Q: What does r2SCAN+U give for monoclinic Ca$_2$CoF$_6$ [P2$_1$/c]?
A: The calculated band-gap energy is 3.91 eV.

Task: estimate the GW (G₀W₀@r2SCAN) result for orthorhombic Cd$_4$Te$_3$Se [Pmm2].
Answer: calculated band-gap energy 1.60 eV

Task: estimate the hybrid DFT (HSE06) result for AuSbS2 [R-3m].
Answer: calculated band-gap energy 0.98 eV

Task: estimate the hybrid DFT (HSE06) result for monoclinic K$_3$BaPu$_2$O$_9$ [Cm].
Answer: calculated band-gap energy 2.48 eV

Task: estimate the hybrid DFT (HSE06) result for triclinic CsKNbSeS$_2$ [P$\bar{1}$].
Answer: calculated band-gap energy 1.83 eV

Task: estimate the r2SCAN+rVV10 result for Cs2GeOSeS [C2/m].
Answer: calculated band-gap energy 2.97 eV

Q: What does DFT (r2SCAN) give for tetragonal Ti$_{12}$RhIn$_3$ [P4/mmm]?
A: The calculated band-gap energy is 0.00 eV.

Task: estimate the hybrid DFT (HSE06) result for trigonal CsNaTcI$_6$ [P312].
Answer: calculated band-gap energy 2.21 eV

Task: estimate the DFT (r2SCAN) result for orthorhombic Na$_2$CaRuO$_4$ [Imma].
Answer: calculated band-gap energy 0.90 eV

Task: estimate the hybrid DFT (HSE06) result for Ba6SnO2 [C2/m].
Answer: calculated band-gap energy 0.00 eV

Q: What does hybrid DFT (HSE06) give for KAg2IrCl6 [R-3]?
A: The calculated band-gap energy is 3.68 eV.

Task: estimate the DFT (r2SCAN) result for rhombohedral K$_4$CoIr$_3$S$_8$ [R$\bar{3}$m].
Answer: calculated band-gap energy 0.99 eV

Q: What does hybrid DFT (HSE06) give for orthorhombic BaSrZnS$_3$ [Pnma]?
A: The calculated band-gap energy is 3.15 eV.

Q: What does hybrid DFT (HSE06) give for rhombohedral SrEuPBr [R3m]?
A: The calculated band-gap energy is 1.25 eV.

Q: What does hybrid DFT (HSE06) give for cubic KBaRhH$_6$ [F$\bar{4}$3m]?
A: The calculated band-gap energy is 4.32 eV.

Q: What does hybrid DFT (HSE06) give for triclinic C$_{16}$H$_{26}$Cl$_2$CoN$_2$O$_2$ [P$\bar{1}$]?
A: The calculated band-gap energy is 3.89 eV.

Q: What does hybrid DFT (HSE06) give for trigonal Rb$_3$Zn$_2$CoF$_9$ [P$\bar{3}$m1]?
A: The calculated band-gap energy is 5.16 eV.

Q: What does hybrid DFT (HSE06) give for V6O7F5 [Pm]?
A: The calculated band-gap energy is 0.37 eV.

Task: estimate the hybrid DFT (HSE06) result for CaMg2Pd2As2 [R-3m].
Answer: calculated band-gap energy 0.00 eV

Task: estimate the hybrid DFT (HSE06) result for monoclinic cesium titanium trichloride (CsTiCl$_3$) [C2/m].
Answer: calculated band-gap energy 2.48 eV

Task: estimate the r2SCAN+rVV10 result for triclinic C$_{10}$H$_{10}$O$_4$ [P$\bar{1}$].
Answer: calculated band-gap energy 4.89 eV

Task: estimate the hybrid DFT (HSE06) result for monoclinic NpICl$_3$ [P2$_1$/m].
Answer: calculated band-gap energy 2.03 eV

Task: estimate the r2SCAN+U result for monoclinic VH$_2$P$_3$O$_{10}$ [P2$_1$/c].
Answer: calculated band-gap energy 1.67 eV

Q: What does hybrid DFT (HSE06) give for tetragonal InCrCl$_2$F [P4/mmm]?
A: The calculated band-gap energy is 1.37 eV.